According to r2SCAN molecular dynamics, the Te primary knock-on atom (PKA) in Sb2Te3 (Bi2Te3-type, 3 Sb nearest neighbours, 140 atoms, 0 K, lattice fixed at r2SCAN+rVV10, PKA launched about 3° off [0001], 53° away from a bonded neighbour, passing 2.3 Å from the Te atom lying 3.8 Å ahead, one run with an 11.9 eV PKA) has a potential energy over the perfect crystal's (at 7.85 fs) of 0.29 eV, a potential energy over the perfect crystal's (at 10.54 fs) of 0.53 eV, a potential energy over the perfect crystal's (at 16 fs) of 1.19 eV, a potential energy over the perfect crystal's (at 24.58 fs) of 2.43 eV, a potential energy over the perfect crystal's (at 37.08 fs) of 3.71 eV and a potential energy over the perfect crystal's (at 54.73 fs) of 4.17 eV.

At the r2SCAN molecular dynamics level, the N primary knock-on atom (PKA) in cubic BN in F-43m (PKA coordinated by 4 B, 184-atom supercell, 0 K, recoil about 3° off [110] and 33° from the direction to a bonded neighbor, impact parameter 0.1 Å with the N atom 2.5 Å ahead, single trajectory, PKA energy 29.7 eV) shows a potential energy over the perfect crystal's (at 26.81 fs) of 23.16 eV, a potential energy over the perfect crystal's (at 38.47 fs) of 22.77 eV, a potential energy over the perfect crystal's (at 57.71 fs) of 20.76 eV, a potential energy over the perfect crystal's (at 86.52 fs) of 21.86 eV and a potential energy over the perfect crystal's (at 131.61 fs) of 19.73 eV.

According to RPBE on r2SCAN geometries, the In primary knock-on atom (PKA) in GaInAs2 (CuAu-type ordered zincblende, As_4 first-neighbour shell, 144 atoms, T = 0 K, direction [-0.52 -0.3 1] at 24° to the closest bond, passing 1.1 Å from the As atom 2.4 Å ahead, one MD run with a 17.2 eV recoil) (remark: not checked against measurements) has a potential energy over the perfect crystal's (at the trajectory's highest frame) of 12.92 eV.

According to r2SCAN molecular dynamics, the Ga primary knock-on atom (PKA) in cubic GaP in F-43m (144-atom simulation box at 0 K, individual trajectory at recoil energy 35.7 eV, 4 bonded P neighbours, impulse along [1 1 0.17] at 28° to the direction towards one of them, Ga atom 3.8 Å forward along the recoil axis and 0.5 Å off it) has a potential energy over the perfect crystal's (at 652.97 fs) of 17.16 eV, a potential energy over the perfect crystal's (at 976.46 fs) of 12.88 eV and a potential energy over the perfect crystal's (at 1466.91 fs) of 10.77 eV.